rev-vdW-DF2//r2SCAN+rVV10 run on Si(100) slab with I surface coverage of 13.5 atoms per square nanometre, built from the bare p(2×2) surface with buckled dimers, removal of one surface atom as SiI2(g), periodic surface cell, 1.18 nm² in area (remark: not checked against measurements; a rebuilt layer, which a real surface needn't reach; an upper bound; may include the layer's own relaxation) finished: removal energy (at the easiest site found, with any ligands taken from the surface) = 1.08 eV
binary-encounter-Bethe (BEB) theory on G0W0 levels//ωB97X-D3(BJ) run on gaseous OsOF, name: fluorooxoosmium (remark: not checked against measurements) finished: total electron-impact ionization cross section at 70 eV = 8.43 Å², total electron-impact ionization cross section at 100 eV = 8.47 Å², total electron-impact ionization cross section at 200 eV = 7.17 Å², total electron-impact ionization cross section at 500 eV = 4.47 Å², total electron-impact ionization cross section at 1000 eV = 2.78 Å²
r²SCAN run on Ta in #229, substitutional Co on the Ta site at the maximum of the generalized stacking fault energy (GSFE) curve for 1/2[1-11] slip on the (110) plane finished: magnetic moment of Co (on the site nearest the fault plane) = 1.32 μB, magnetic moment of Co (far from the fault) = 1.40 μB
r2SCAN+rVV10 run on uncovered (010) surface of beta-phase Ga2O3, etch step PF3(g) → F (on 2 Ga) + PF2 (on 1 Ga and 1 O), with the surface's Ga-O parted (PF3 breaking its P-F bond), simulation box with 1.37 nm² in-plane area (remark: not checked against measurements; the adsorbed state is a chemically bound adduct; the path starts from an adduct; the surface is metastable, as it has a lower form) finished: adsorption energy before reaction (negative if bound) = -1.30 eV